ZrIr (space group Pmma) | DFT (PBEsol) (remark: doubtful: two programs disagree under PBEsol) | optical reflectance for 589 nm light 57.08 % | refractive index at 589 nm 3.067 | Im(ñ) at 589 nm 3.470
CdZn$_3$O$_4$ (space group P-4m2), -2.25% biaxial strain in the (001) plane, other dimensions held | HSE06 hybrid DFT | optical reflectance for 589 nm light 14.09 % | refractive index at 589 nm 2.157 | Im(ñ) at 589 nm 0.277 | refractive index at 193 nm 1.862 | Im(ñ) at 193 nm 0.325
AgPtCuAl$_5$ (space group P4mm), on the lattice of CoPtCuAl5 | r2SCAN meta-GGA | optical reflectance for 589 nm light 72.81 % | refractive index at 589 nm 2.897 | Im(ñ) at 589 nm 5.238 | refractive index at 193 nm 1.044 | Im(ñ) at 193 nm 1.874
Cu$_2$NiAl$_3$ (space group P4/mmm), on the lattice of Ru2NiAl3 | r2SCAN meta-GGA | optical reflectance for 589 nm light 65.46 % | refractive index at 589 nm 2.878 | Im(ñ) at 589 nm 4.277 | refractive index at 193 nm 1.190 | Im(ñ) at 193 nm 2.235
ScPbIO$_6$ (space group P312) | HSE06+BSE | optical reflectance for 589 nm light 14.51 % | refractive index at 589 nm 2.231
TiVCr$_2$N$_4$ (space group Pmm2), at 4.5 GPa | mBEEF | optical reflectance for 589 nm light 38.88 % | refractive index at 589 nm 2.513 | Im(ñ) at 589 nm 2.026 | refractive index at 193 nm 2.200 | Im(ñ) at 193 nm 1.735
NaCl-type SnTe, +0.5% uniaxial strain along [111] | TM | optical reflectance for 589 nm light 70.87 % | refractive index at 589 nm 3.063 | Im(ñ) at 589 nm 5.055 | refractive index at 193 nm 1.303 | Im(ñ) at 193 nm 2.253; vs observed: unstrained SnTe (Fm-3m): refractive index = 6.5
AgC$_4$As$_3$ (space group Ima2) | rev-vdW-DF2 | optical reflectance for 589 nm light 44.34 % | refractive index at 589 nm 3.037 | Im(ñ) at 589 nm 2.351 | refractive index at 193 nm 1.377 | Im(ñ) at 193 nm 1.649
AuMn₃N (space group P4̄m2, no. 115) | OFR2 | optical reflectance for 589 nm light 46.82 % | refractive index at 589 nm 3.375 | Im(ñ) at 589 nm 2.499 | refractive index at 193 nm 1.423 | Im(ñ) at 193 nm 1.974
Ga$_5$H$_9$ (space group I4mm), at 2 GPa | G0W0+BSE | optical reflectance for 589 nm light 17.17 % | refractive index at 589 nm 2.415
PdNi2B (space group Cmcm), +1% biaxial strain in the (001) plane, other dimensions held | DFT (PBEsol) | optical reflectance for 589 nm light 63.58 % | refractive index at 589 nm 2.124 | Im(ñ) at 589 nm 3.683 | refractive index at 193 nm 1.507 | Im(ñ) at 193 nm 1.781
VScO3 (space group P63/mmc) | r2SCAN meta-GGA | optical reflectance for 589 nm light 16.51 % | refractive index at 589 nm 2.368 | Im(ñ) at 589 nm 0.040 | refractive index at 193 nm 2.217 | Im(ñ) at 193 nm 1.406